DFT results

* As₃Ca₂CuZn₂ (space group P6₃/mmc): DFT-HSE06 calculated band gap 0.83 eV